- splitting of surface-bound Si$_2$H$_6$ into surface-bound SiH$_3$SiH$_2$ and H on the Co/Si-terminated (100) face of CoSi already carrying 3.4 CO adsorbates per square nanometer, lateral cell area: 1.17 nm²: rev-vdW-DF2 (remark: this method missed its lab check on clean surfaces' barriers; no saddle was found on the path; the top lies below the separated reactants or products) energy of the proposed path's top above the separately adsorbed products 0.53 eV, energy of the proposed path's top relative to the gas-phase reactant -2.34 eV